We ran r²SCAN with hybrid band edges, after melting in r²SCAN on the SiGe–amorphous hafnium oxide interface (remark: this method failed its lab check) and found that its conduction band lineup (HfO2 measured from SiGe) is 1.958 eV and its valence band lineup (SiGe measured from HfO2) is 3.394 eV.
We ran r²SCAN+rVV10 with HSE06 band edges on the silver(111)/lead fluoride (111) interface and found that its n-type Schottky barrier height is 2.26 eV.
When a TaRu/3C-SiC(100) Schottky contact is calculated with r²SCAN with HSE06 band edges (remark: this method failed its lab check), the n-type Schottky barrier height is 0.74 eV and the p-type Schottky barrier height is 1.49 eV.
We ran HSE06 on substitutional Sb on the Si site at the Y3Si5(0001)/Si(111) interface (at a coverage of 1.3 × 10¹⁴ atoms cm⁻²) (remark: a lone dopant may differ; an idealized interface; the same calculation in r2SCAN failed its lab check) and found that its electron Schottky barrier height is 0.06 eV and its barrier height for hole injection from the contact is 1.09 eV.
We ran r²SCAN+rVV10 with HSE06 band edges on arsenic triselenide (010) with a LiPb(01-12) overlayer (remark: this method failed a lab check: a barrier's change between two metals on one substrate) and found that its n-type Schottky barrier height is 0.83 eV and its p-type Schottky barrier height is 1.13 eV.
When Fm-3m TaC(100) on F-43m ErAuSn(100) is calculated with r²SCAN+rVV10 with HSE06 band edges (remark: this method failed a lab check: a barrier's change between two metals on one substrate; 4f levels left out), the n-type Schottky barrier height is 0.15 eV and the p-type Schottky barrier height is -0.13 eV.
When the titanium(11-20)–1L zirconium diselenide interface is calculated with r²SCAN+rVV10 with HSE06 band edges (remark: the sheet didn't stay whole; this method failed a lab check: a barrier's change between two contacts, against spectra), the n-type Schottky barrier height is 0.658 eV and the p-type Schottky barrier height is 0.385 eV.
We ran r²SCAN with HSE06 band edges on a Pt5Ga3/c-BN(001) Schottky contact (remark: this method failed its lab check) and found that its n-type Schottky barrier height is 3.21 eV and its p-type Schottky barrier height is 2.57 eV.
When scandium nitride (100) with a SmRh(100) overlayer is calculated with r²SCAN+rVV10 with HSE06 band edges (remark: this method failed a lab check: a barrier's change between two metals on one substrate; 4f levels left out), the n-type Schottky barrier height is 0.13 eV and the p-type Schottky barrier height is 0.79 eV.
When Zr3Cu4Si2 on Ge(001) is calculated with r²SCAN with HSE06 band edges (remark: this method failed its lab check), the n-type Schottky barrier height is 0.62 eV and the p-type Schottky barrier height is 0.03 eV.
We ran r²SCAN with HSE06 band edges on a tantalum trialuminide/silicon(111) Schottky contact (remark: this method failed its lab check) and found that its n-type Schottky barrier height is 0.57 eV and its p-type Schottky barrier height is 0.55 eV.
When a Ti2Cu3/SiGe(100) Schottky contact is calculated with r²SCAN with HSE06 band edges (remark: this method failed its lab check), the n-type Schottky barrier height is 0.63 eV and the p-type Schottky barrier height is 0.40 eV.
We ran r²SCAN with HSE06 band edges on a ScIr2/AlGaN2(10-10) Schottky contact (remark: this method failed its lab check) and found that its n-type Schottky barrier height is 2.15 eV and its p-type Schottky barrier height is 2.04 eV.
When scandium oxide (110) with an YNi2(110) overlayer is calculated with r²SCAN+rVV10 with HSE06 band edges (remark: this method failed a lab check: a barrier's change between two metals on one substrate), the n-type Schottky barrier height is 1.30 eV and the p-type Schottky barrier height is 4.38 eV.
We ran r²SCAN+rVV10 with HSE06 band edges on Al(001) on Al2O3(01−12) (corundum structure) and found that its n-type Schottky barrier height is 3.32 eV. Experiment gives Al on Al2O3 a Schottky barrier for electrons of 1.92 eV (film, 298 K, evaporated oxide, counterelectrode interface, photoemission).
When monolayer HfSe2 on NbC(100) is calculated with r²SCAN+rVV10 with HSE06 band edges (remark: this method failed a lab check: a barrier's change between two contacts, against spectra), the n-type Schottky barrier height is 0.199 eV and the p-type Schottky barrier height is 0.937 eV.
We ran r²SCAN+rVV10 with HSE06 band edges on P-3m1 PdTe2(0001) on R-3c LaAlO3(0001) (remark: this method failed a lab check: a barrier's change between two metals on one substrate) and found that its n-type Schottky barrier height is 2.55 eV and its p-type Schottky barrier height is 2.69 eV.
We ran r²SCAN with HSE06 band edges on Sc5Si3 on Si(001), with segregated As (remark: this method failed its lab check) and found that its n-type Schottky barrier height is 0.18 eV and its p-type Schottky barrier height is 0.94 eV.
We ran r²SCAN+rVV10 with HSE06 band edges on MgPdF6(01-12) with a molybdenum disilicide (001) overlayer (remark: this method failed a lab check: a barrier's change between two metals on one substrate) and found that its n-type Schottky barrier height is 0.59 eV and its p-type Schottky barrier height is 3.65 eV.
We ran r²SCAN with HSE06 band edges on a titanium digermanide/α-Ga2O3(0001) Schottky contact (remark: this method failed its lab check) and found that its n-type Schottky barrier height is 0.43 eV and its p-type Schottky barrier height is 4.20 eV.
We ran r²SCAN+rVV10 with HSE06 band edges on Sr4P2O(001) with a Pt2Te3(0001) overlayer (remark: this method failed a lab check: a barrier's change between two metals on one substrate) and found that its n-type Schottky barrier height is 1.24 eV and its p-type Schottky barrier height is 0.67 eV.
When Fd-3m LiZn(100) on Pbcm CaNb2O4(100) is calculated with r²SCAN+rVV10 with HSE06 band edges (remark: this method failed a lab check: a barrier's change between two metals on one substrate), the n-type Schottky barrier height is 1.62 eV and the p-type Schottky barrier height is 0.47 eV.
When AlGa3N4(010) [wurtzite (11-20)] with a Cr5B3(001) overlayer is calculated with r²SCAN+rVV10 with HSE06 band edges (remark: this method failed a lab check: a barrier's change between two metals on one substrate), the n-type Schottky barrier height is 1.08 eV and the p-type Schottky barrier height is 2.65 eV.
When the Ge7Sn–amorphous silica interface is calculated with r²SCAN with hybrid band edges (remark: a learned potential made the glass; this method failed its lab check), the conduction band lineup (SiO2 measured from Ge7Sn) is 4.811 eV and the valence band lineup (Ge7Sn measured from SiO2) is 5.00 eV.
We ran r²SCAN+rVV10 with HSE06 band edges on tetragonal barium titanate (100) with a titanium(10-11) overlayer (remark: this method failed a lab check: a barrier's change between two metals on one substrate) and found that its n-type Schottky barrier height is 0.04 eV and its p-type Schottky barrier height is 3.25 eV.
We ran r²SCAN with hybrid band edges on the In2AsP–amorphous Sc0.5Ti0.5O1.07N0.46 interface (remark: a learned potential made the glass; this method failed its lab check) and found that its conduction band lineup (Sc0.5Ti0.5O1.07N0.46 measured from In2AsP) is 1.579 eV and its valence band lineup (In2AsP measured from Sc0.5Ti0.5O1.07N0.46) is 1.369 eV.
We ran r²SCAN with HSE06 band edges on Mo on Ga2AsSb(001) (remark: this method failed a lab check: a barrier's change between two contacts on one III–V crystal; this method failed a lab check: a barrier's change between two nitrides or other such compounds on Si or Ge) and found that its n-type Schottky barrier height is 0.22 eV and its p-type Schottky barrier height is 0.19 eV.
When a titanium disilicide/cadmium sulfide (000-1) Schottky contact is calculated with r²SCAN with HSE06 band edges (remark: this method failed a lab check: a barrier's change between two contacts on one III–V crystal; this method failed a lab check: a barrier's change between two nitrides or other such compounds on Si or Ge), the n-type Schottky barrier height is 0.37 eV and the p-type Schottky barrier height is 1.80 eV.
We ran HSE06 on In in place of Si at the interface of NiSi2(111) on Si(111), type B (1.95×10¹⁴ per cm²) (remark: an idealized interface; the same calculation in r2SCAN failed its lab check) and found that its electron Schottky barrier height is 0.94 eV and its barrier height for hole injection from the contact is 0.21 eV.
When amorphous Hf0.8Er0.2O1.9 on GaN is calculated with r²SCAN with hybrid band edges (remark: a learned potential made the glass; this method failed a lab check: barrier for electrons; 4f levels left out), the conduction band lineup (Hf0.8Er0.2O1.9 measured from GaN) is 1.878 eV.
When the tungsten(110)/copper aluminum oxide (01−12) interface is calculated with r²SCAN+rVV10 with HSE06 band edges, the n-type Schottky barrier height is 1.93 eV.
When an Y2Au/O-terminated diamond(100) Schottky contact is calculated with r²SCAN with HSE06 band edges (remark: this method failed its lab check), the n-type Schottky barrier height is 3.73 eV and the p-type Schottky barrier height is 1.57 eV.